DFT results

When monoclinic C18H14Te [C2/c] is calculated with r2SCAN+SOC, the VB spin splitting is 0.00 meV, the spin-splitting parameter α of the valence band is 0.00 eV Å, the spin splitting of the conduction band is 0.00 meV and the spin-splitting coefficient αCB is 0.00 eV Å.

We ran r2SCAN+SOC on orthorhombic Au1 Ba1 Sc1 Te3 [Pnma] and found that its VB spin splitting is 0.00 meV, its spin-splitting parameter α of the valence band is 0.00 eV Å, its spin splitting of the conduction band is 0.00 meV and its spin-splitting coefficient αCB is 0.00 eV Å.

We ran r2SCAN+SOC on orthorhombic Ag1 Br3 Cs4 [Cmmm] and found that its VB spin splitting is 0.00 meV, its spin-splitting parameter α of the valence band is 0.00 eV Å, its spin splitting of the conduction band is 0.00 meV and its spin-splitting coefficient αCB is 0.00 eV Å.

When CaLaGa3O7 [P21] is calculated with r2SCAN+SOC, the VB spin splitting is 6 meV, the spin-splitting parameter α of the valence band is 0.08 eV Å and the spin splitting of the conduction band is 0.00 meV.

When Cs2Pt3S4 [Fmmm] is calculated with r2SCAN+SOC, the VB spin splitting is 0.00 meV, the spin-splitting parameter α of the valence band is 0.00 eV Å, the spin splitting of the conduction band is 0.00 meV and the spin-splitting coefficient αCB is 0.00 eV Å.

When cubic Ac2 Ga1 O6 Sc1 [Fm-3m] is calculated with r2SCAN+SOC, the VB spin splitting is 0.00 meV, the spin-splitting parameter α of the valence band is 0.00 eV Å, the spin splitting of the conduction band is 0.00 meV and the spin-splitting coefficient αCB is 0.00 eV Å.

We ran r2SCAN+SOC on In2Se2S [I41md] and found that its VB spin splitting is 0.00 meV, its spin splitting of the conduction band is 2 meV and its spin-splitting coefficient αCB is 0.19 eV Å.

We ran r2SCAN+SOC on orthorhombic N2 Pb1 S2 [P2_12_12_1] and found that its VB spin splitting is 22 meV, its spin splitting of the conduction band is 11 meV and its spin-splitting coefficient αCB is 0.16 eV Å.

We ran r2SCAN+SOC on triclinic palladium(II) hexafluoroantimonate [P-1] and found that its VB spin splitting is 0.00 meV, its spin-splitting parameter α of the valence band is 0.00 eV Å, its spin splitting of the conduction band is 0.00 meV and its spin-splitting coefficient αCB is 0.00 eV Å.

We ran r2SCAN+SOC on RbAtF [I4/mmm] and found that its VB spin splitting is 0.00 meV, its spin-splitting parameter α of the valence band is 0.00 eV Å, its spin splitting of the conduction band is 0.00 meV and its spin-splitting coefficient αCB is 0.00 eV Å.

We ran r2SCAN+SOC on monoclinic O15 Pd5 Sr6 [C2] and found that its VB spin splitting is 18 meV, its spin-splitting parameter α of the valence band is 0.07 eV Å and its spin splitting of the conduction band is 12 meV.

We ran r2SCAN+SOC on tetragonal indium(III) telluride [I4_1md] and found that its VB spin splitting is 0.00 meV, its spin splitting of the conduction band is 0.00 meV and its spin-splitting coefficient αCB is 0.16 eV Å.